Simulation summary

## MgGa2V3O8 (space group C2/m, no. 12), (001) slab, outermost layer half a plane of Mg, subsurface Ga
r2SCAN meta-GGA results
m_loc of the uppermost V sites: 1.41 μB

## EuCuOSe (space group P4/nmm, no. 129), (100) slab, outermost layer EuCuOSe, subsurface EuCuOSe
r2SCAN meta-GGA results
WF: 4.52 eV

## Sr2FeRuO6 (space group C2/m, no. 12), (20-1) slab, outermost layer half a plane of Fe, subsurface O, from the bulk band edges
r2SCAN+U results
valence band maximum below the vacuum level: 4.12 eV

## ordered AgIn0.5Ga0.5S2 (space group I-4, no. 82), sulfur vacancy defect (Vac_{S})
DD-RSH-CAM results
charge-state transition level (2+/0) referenced to the VBM: 1.08 eV
charge-state transition level (2+/0) under the CBM: 1.27 eV
acceptor ionization energy (0/1-): 2.24 eV
charge-state transition level (0/1-) under the CBM: 0.11 eV

## K4B10O15(OH)4 (space group C2/c), (100) surface, ending in H over half a plane of O, B, K, half a plane of O, O and O
r2SCAN meta-GGA results
surface energy γ: 0.40 J/m²

## SmZn (space group Pm-3m), (111) surface, ending in half a plane of Zn over Sm
r2SCAN meta-GGA results
azimuthally averaged tensile surface stress: 1.2 N/m

## Gd2GeO5 (space group P21/c, no. 14), (100) slab, outermost layer 2 O, subsurface Gd, from the bulk band edges
r2SCAN meta-GGA results
CBM depth below vacuum: 1.71 eV

## BeSnSb2 (space group I-42d), (101) surface, ending in half a plane of Sb over Be
r2SCAN+rVV10 results
azimuthally averaged tensile surface stress: 2.0 N/m

## Co0.5Mn0.5Si (space group P213), random alloy
r2SCAN meta-GGA results
site-averaged size of the atomic-sphere spin moment on manganese: 1.77 μB
site-averaged size of the atomic-sphere spin moment on cobalt: 0.48 μB
site-averaged size of the atomic-sphere spin moment on silicon: 0.06 μB

## Ga2Ti7O6 (space group C2/m), dilute Si solute
r2SCAN meta-GGA results
remark: it replaces Ga
E_sol at the solubility limit: 0.01 eV
volume change: -2.2 Å³ per solute atom

## TbCu4Al8 (space group I4/mmm), (110) surface, ending in half a plane of TbCu2 over 2 Al
r2SCAN meta-GGA results
azimuthally averaged tensile surface stress: 1.1 N/m

## hexagonal GaN, gallium-scandium pair (Ga_{i}–Sc_{Ga})
HSE06 hybrid DFT results
remark: the host may rearrange around Sc_Ga–Ga_i(0)
association energy (isolated defects minus complex) for neutral pair from neutral constituents: 0.39 eV

## BaSrCu2O4 (space group Amm2), (100) surface, ending in SrCuO2 over BaCuO2, from the bulk band edges
r2SCAN meta-GGA results
CBM depth below vacuum: 3.11 eV

## Mg2InPN4 (space group Pmn21, no. 31), (010) slab, outermost layer Mg2N2, subsurface PN
r2SCAN meta-GGA results
energy of occupied surface states above the valence band maximum: 0.36 eV
empty surface state depth below E_C: 0.10 eV
azimuthally averaged tensile surface stress: -0.4 N/m

## C14H10N6S4Zn (space group P21212, no. 18), self-trapped hole (STH)
r2SCAN+rVV10 results
energy gain of the trapped state over the delocalized state: 0.24 eV
energy level above the valence band maximum: 1.04 eV
distortion energy E_dist: 0.80 eV

## Ba2SrWO6 (space group C2/m, no. 12), lanthanum dopant on a barium site (La_{Ba})
r2SCAN with HSE06 band edges results
remark: further charges may be stable
no-phonon line energy for hole trapping by the defect in charge state 0: 3.68 eV
lattice relaxation energy for hole capture by the 0 charge state: 0.95 eV
average phonon energy for hole capture in charge state 0: 75 meV
lower bound on the Huang–Rhys factor S for hole capture in charge state 0: 12.7
classical activation barrier to radiationless hole capture at a centre of charge 0: 1.95 eV
emission peak energy for radiative hole capture in charge state 0: 2.73 eV

## IrGe (space group Pnma, no. 62), (011) slab, outermost layer Ge, subsurface Ir
r2SCAN meta-GGA results
surface energy γ: 1.43 J/m²

## YAgW2O8 (space group C2/m), (11-1) surface, ending in half a plane of O over half a plane of O and Ag
r2SCAN meta-GGA results
displacement of surface oxygen atoms away from the middle of the slab: 0.17 Å

## Ca2TiSnSi2O10 (space group P-1, no. 2), praseodymium dopant on a calcium site (Pr_{Ca})
r2SCAN with HSE06 band edges results
remark: further charges may be stable
no-phonon line energy for hole trapping by the defect in charge state 0: 3.81 eV
lattice relaxation energy for hole capture by the 0 charge state: 1.01 eV
average phonon energy for hole capture in charge state 0: 80 meV
lower bound on the Huang–Rhys factor S for hole capture in charge state 0: 12.6
classical activation barrier to radiationless hole capture at a centre of charge 0: 1.94 eV
emission peak energy for radiative hole capture in charge state 0: 2.80 eV

## Sr2CaBN3 (space group P4/mmm, no. 123), beryllium dopant on a boron site (Be_{B})
r2SCAN with HSE06 band edges results
acceptor ionization energy (0/1-): 0.00 eV
charge-state transition level (0/1-) under the CBM: 1.70 eV

## Ba2LaSbO6 (space group R-3), Sb vacancy
r2SCAN with HSE06 band edges results
remark: further charges may be stable
charge-state transition level (1-/3-) referenced to the VBM: 2.38 eV
charge-state transition level (1-/3-) under the CBM: 3.47 eV
charge-state transition level (3-/5-) referenced to the VBM: 2.62 eV
charge-state transition level (3-/5-) under the CBM: 3.24 eV

## SiC (space group F-43m, no. 216), arsenic hopping between interstitial positions, 3C, 1+ charge state, unpaired electrons: 2
HSE06 hybrid DFT results
remark: If the spin changes on the way, to 0 unpaired electrons, the barrier in r2SCAN could be as low as 3.18 eV; If the spin changes on the way, to 0 unpaired electrons, the barrier in HSE06 could be as low as 3.10 eV
three-dimensional migration energy: 3.33 eV

## C12H8Cl2FeN4 (space group P21/c, no. 14), (001) slab, outermost layer half a plane of H, subsurface half a plane of H, C, CH, C, Cl, N, H, N, C, C, FeC2, C, C, N, H, N, Cl, C, CH, C, 2 H, 2 H and C
r2SCAN+rVV10 results
displacement of surface hydrogen atoms away from the middle of the slab: -0.04 Å

## AgInAl4Te8 (space group C2), (001) surface, ending in half a plane of Te over Te and AgAl, from the bulk band edges
r2SCAN+rVV10 results
valence band maximum below the vacuum level: 5.83 eV

## LuBr2Cl (space group C2/m, no. 12)
HSE06 hybrid DFT results
computed E_g (monolayer): 5.66 eV

## Pb6O4(BO3)(NO3) (space group Pmmn, no. 59), (010) slab, outermost layer Pb, subsurface Pb and 2 O, from the bulk band edges
r2SCAN+rVV10 results
CBM depth below vacuum: 2.55 eV

## Mg3FeCl8 (space group C2/m, no. 12)
HSE06 hybrid DFT results
computed E_g (monolayer): 3.91 eV

## 6H-perovskite Ba3FeIr2O9, (10-11) slab, outermost layer BaO, subsurface BaO
r2SCAN meta-GGA results
WF: 2.96 eV

## Hf2Ru3Sb2 (space group R3m, no. 160), (10-11) slab, outermost layer Hf, subsurface Ru, Sb, Ru, Hf and Ru, from the bulk band edges
r2SCAN meta-GGA results
valence band maximum below the vacuum level: 3.18 eV

## ordered Hg0.5Cd0.5Te (space group P-4m2, no. 115), (112) slab, outermost layer HgCdTe2, subsurface HgCdTe2, from the bulk band edges
HSE06 hybrid DFT results
valence band maximum below the vacuum level: 5.45 eV

## Mg2HgS3 (space group Fdd2, no. 43), aluminum dopant on a magnesium site (Al_{Mg}), at (0, 0, 0) on Wyckoff site 8a, growth optimized to form this defect
r2SCAN with HSE06 band edges results
remark: further charges may be stable
E_form at the VBM (q = +1): -1.73 eV
E_form at the VBM (q = -1): 4.01 eV

## low-temperature La2WO6, lanthanum self-interstitial (La_{i}), at the allowed chemical potentials that minimize its formation energy
r2SCAN with HSE06 band edges results
E_form at the VBM (q = +3): -7.22 eV
E_form at the VBM (q = +2): -3.73 eV
E_form at the VBM (q = +1): 0.25 eV
E_form at the VBM (q = 0): 4.32 eV